Calculated properties

Formula & Space group & Case & Theory & Result \\
\hline
Ga$_5$InCo$_6$ & P$\bar{3}$m1 & gap: HSE06, wavelength: 365, period: 100, width: 30, height: 150 & Meep, on r²SCAN & polarization extinction ratio (PER) of the wire grid at 365 nm 18.4 dB; transmittance of the wire-grid polariser at a wavelength of 365 nm 68 % \\
InLuO$_3$ & Ibca & temperature: 300 & DFT (r2SCAN) & lattice thermal conductivity along [001] at 300 K obtained by solving the BTE with r2SCAN force constants 9.69 W/(m·K) \\
SrCa2CdO4 & Cmmm & - & DFT (r2SCAN) & lattice thermal conductivity along the most conductive direction at 300 K (BTE, r2SCAN) 9.04 W/(m·K) \\
SrSn3Se4 & Pm & - & HSEsol & computed direct gap E$_g$^dir 0.88 eV; bandgap calculated with spin–orbit coupling (SOC) 0.75 eV; theoretical density 5.83 g/cm³; energy relative to competing phases 31 meV atom⁻¹ \\